DFT results

Crystal & Space group & Case & Theory & Remark & Result \\
\hline
bare, unpassivated (100) TiN & - & C atom (in C9H24N3Zr; bonded to 2 H, N and C; C-N 1.45 Å, C-C 1.53 Å; one of 2 alike) of the adsorbed product of the step Zr(NEtMe)4 → Zr(NEtMe)3* + NEtMe*, areal coverage of 0.86 per square nanometer & RPBE ΔSCF on r2SCAN+rVV10 geometries & its lab check passed, but had no case like this; the product may have lower forms; the hole is probably overscreened in this small cell & C 1s binding energy (referenced to the Fermi level, calibrated to one measured line) 286.52 eV \\
Si₂H₆* dissociation to 2 SiH₃* on NbSi₂(101̄2) (Si-terminated) with a preadsorbed N(CH₃)₂ coverage of 3.9 nm⁻² & - & 1.53 nm² surface supercell & optB88-vdW//rev-vdW-DF2 & the same calculation in rev-vdW-DF2 missed its lab check on clean surfaces' barriers; the layer rearranges into a higher form than its reference, and a lower one may exist; an earlier saddle may be higher & ETS − E(separately adsorbed products) 1.02 eV; ETS − E(gas-phase reactant) 0.11 eV \\
bixbyite In₂O₃ & - & Be-for-In substitution, charge 0, spin 1/2, on the In site with 6 O at a mean 2.19 Å, about C1 symmetry, nucleus: In with 6 O at 2.13 to 2.28 Å, 4.75 Å from the atom with the most spin & PBEsol on HSE06 geometries & a lower, rearranged state exists & NQCC of ¹¹⁵In -86.2 MHz; atomic spin population (Voronoi partitioning) 0.002 electrons \\
parallel bilayer of H-WTe2 on PtS2 midway between AbC AbA and AbC BcB stacking & - & stacking listed bottom to top, anions in uppercase, layers strained to a common in-plane lattice constant & rev-vdW-DF2 & not checked against measurements & potential step ΔV (upper minus lower vacuum) 357.0 mV \\
GeO₂ glass & - & reaction Ge-O + NH3 → Ge-NH2 + H-O of one molecule with one Ge-O bond, one bond chosen as representative, 1.77 Å long, coordination 4 O at the attacked Ge and 2 Ge at the leaving O, angle at that O 113° & PBE0-D3(BJ) on r2SCAN+rVV10 geometries & a learned potential made the glass & calculated Eg (Γ point, unreacted cell without the molecule) 5.71 eV; calculated cell bandgap at the Γ point with the molecule adjacent, prior to reaction 5.24 eV \\
InGaZnO4 & P2/m & Si on Ga's site next to a vacancy of In, with its cations ordered, on the In site with 6 O neighbours at a mean 2.19 Å, net spin 2 μB at charge 0 and 1 μB at charge -1 & HISS + one-dimensional multiphonon theory with HSE06 coupling & one charge is never the lowest (negative U); the same atoms are lower as another defect; from an extrapolated curve; such values missed their lab check badly, and real capture can be far faster & direct multiphonon-emission cross section for conduction-band electron capture at 300 K, q = 0 3.6e-18 cm² \\
hexagonal La₂O₃ with a bare (0001) surface & - & surface O atom (bonded to 4 La; 0.8 Å below the adsorbate-free surface's top heavy atom) beside reacted HCOOH (split into CHO2 (on La) and H (on O)), areal coverage of 0.83 per square nanometer & r2SCAN+rVV10 & other products may be lower & minimum bond distance r_min(O–La) 2.31 Å; longest O-La bond distance 2.67 Å \\
InN (P63mc) with Si on 1.39% of the In sites (4.5×10²⁰ cm⁻³) & - & periodic array of neutral dopants, at the undoped r2SCAN lattice, no spin-orbit coupling & TASK on r2SCAN geometries & the same calculation in HSE06 missed its lab check & Fermi energy measured from the top of the valence band 1.740 eV; increase in the optical gap ΔEg,opt 1.262 eV; optical m* for n-type carriers 0.310 m_0; Drude plasma frequency 1.41 eV \\
an extra O atom in amorphous Ru80P20 & - & in one cell, at the most stable site, with nearby atoms Ru 1.92, Ru 2.04, Ru 2.05, Ru 2.10 Å away, without zero-point energy & r2SCAN meta-GGA & not checked against measurements; a most stable site has a host atom moved to another place, and a lower one may have been missed; a learned potential made the glass & E_sol (most stable site, per atom, vs. triplet O₂ gas) -0.70 eV \\
halite-type ZnS with magnesium replacing 33.3% of the host cations & - & fully relaxed, single Zn₃₂Mg₁₆S₄₈ SQS & r2SCAN+rVV10 & this method missed its lab check & energy difference from the wurtzite phase, E − E_wurtzite 333.0 meV per formula unit \\
α-quartz SiO₂ & P3₂21, #154 & Zr–F complex (Zr_Si–Fᵢ), energetically preferred configuration in each charge state & HSE06 hybrid DFT & not checked against measurements & defect relaxation volume for q = 0 27.7 Å3 \\
perfect crystal of hcp Ru & - & uniaxial extension normal to (112̄1), 0 K, transverse dimensions held constant, no shearing, minimal periodic cell forbids slip, + = tension & RPBE & - & normal stress σ at a strain of 30% 36.8 GPa \\